DFT results

We ran PBE0 on Sn2H2Cl4 (P21/c, no. 14) ((001) biaxial strain, ε = -1%) and found that its calculated band gap is 5.09 eV.
We ran hybrid DFT (HSE06) on Sn3CGe2 (P-4m2) (+1.5% uniaxial strain along [001]) and found that its calculated band gap is 0.00 eV.
We ran r²SCAN0 on WSr3O6 (C2/m, no. 12) ((010) biaxial strain, ε = +1%) and found that its calculated band gap is 5.46 eV.
When SbGaCl6 (R-3, no. 148) is calculated with DFT (r2SCAN), the calculated band gap is 2.32 eV.
We ran HISS on Hf2CAs (P63/mmc, no. 194) ((0001) biaxial strain, ε = -1%) and found that its calculated band gap is 0.00 eV.
We ran DFT-PBEsol on InZnBa (P-6m2, no. 187) and found that its calculated band gap is 0.00 eV.
We ran hybrid DFT (HSE06) on Mo4Nb2W (R3m, no. 160) and found that its calculated band gap is 0.00 eV.
When Ge5SnS5Se (P3m1, no. 156) (4.5 GPa) is calculated with hybrid DFT (HSE06), the calculated band gap is 0.00 eV.
We ran DFT-PBEsol on Co3Mo2Si4 (Imm2, no. 44) ((001) biaxial strain, ε = +2.4%) and found that its calculated band gap is 0.00 eV.
We ran hybrid DFT (HSE06) on ordered Hf3Zr0.5Ti0.5N (P4/mmm, no. 123) (P4/mmm configuration, 67% heteroatomic pairs) and found that its calculated band gap is 0.00 eV.
When CoFeRh8 (Cmmm, no. 65) is calculated with DFT (r2SCAN), the calculated band gap is 0.00 eV.
We ran r²SCAN+rVV10 on ordered Sr0.5Ca0.5MgAg2 (Pmm2, no. 25) ((010) biaxial strain, ε = +1.2%) and found that its calculated band gap is 0.00 eV.
We ran DFT-PBEsol on Pb3Hg3S2Se4 (P-3m1) (on the lattice of Pb3Sn3S2Se4) and found that its calculated band gap is 0.00 eV.
When HgZnTe2 (P63mc) is calculated with PBE0, the calculated band gap is 1.50 eV.
We ran hybrid DFT (HSE06) on Al7Ti2 (Fmmm, no. 69) and found that its calculated band gap is 0.00 eV.
When GaAl7P2As6 (Pm) (+1% biaxial strain in the (100) plane) is calculated with hybrid DFT (HSE06), the calculated band gap is 2.02 eV.
When LaInCu2Te4 (P2/m) is calculated with hybrid DFT (HSE06), the calculated band gap is 0.48 eV.
We ran hybrid DFT (HSE06) on Cu2YBaSi2 (P-3m1, no. 164) (cell parameters taken from BaYCu2Ge2) and found that its calculated band gap is 0.00 eV.
We ran DD-RSH-CAM on Sn3Si2GeN8 (Cm) and found that its calculated band gap is 2.72 eV.
We ran DFT-PBEsol on Sn2Rh3CoSc2 (Fmmm, no. 69) (+3% strain applied along the [100] axis) and found that its calculated band gap is 0.00 eV.
We ran DFT (r2SCAN) on InAu3 (Pmmn, no. 59) (ε_biax = +2.25% in the (001) plane, all other strains zero) and found that its calculated band gap is 0.00 eV.
When Rh3NiAl4 (P4/mmm) is calculated with DFT-PBEsol, the calculated band gap is 0.00 eV.
We ran DFT-PBEsol on Nb5Ag2 (I4/mmm) (-1.2% biaxial strain in the (110) plane) and found that its calculated band gap is 0.00 eV.
We ran hybrid DFT (HSE06) on ZrUCsTe5 (Pmma, no. 51) (+2.25% [001]/[010] shear strain) and found that its calculated band gap is 0.00 eV.